Computed values

## Au4GaPb in R3, at 6 GPa
PBEsol results
computed E_g: 0.0 eV

## AgSbHf2O6 in R3
HSE06 results
computed E_g: 4.2 eV

## Hf3NbO8 in P-4m2
PBEsol results
computed E_g: 0.0 eV

## CdHg3S3Te in Pmm2
r2SCAN results
computed E_g: 0.0 eV

## Al4Sb3As in P-43m, at the lattice parameters of Ga4Sb3As
HSE06 results
computed E_g: 1.4 eV

## ZrSi4C5 in R3m, at the lattice parameters of GeSi4C5
PBEsol results
computed E_g: 0.7 eV

## yttrium oxytelluride (Y2O2Te) in I4/mmm
PBEsol results
computed E_g: 1.0 eV

## Ni3Ag in Fm-3m
PBEsol results
computed E_g: 0.0 eV